Simulation summary

orthorhombic Hf3 Pt1 Sb7 [Pnma] by DFT-r2SCAN → energy of formation -0.5 eV/atom
rhombohedral Hf1 N2 Sn2 Zr2 [R-3m] by DFT-r2SCAN → energy of formation -1.2 eV/atom